Simulation summary

- orthorhombic KBi(IO$_3$)$_4$ (P2$_1$2$_1$2): HSE computed smallest valence-to-conduction band separation at the same k-point 4.10 eV, computed E$_{gap}$ with SO coupling 3.68 eV
- orthorhombic SrAl$_2$SiO$_6$ (Cmcm): r²SCAN computed smallest valence-to-conduction band separation at the same k-point 5.48 eV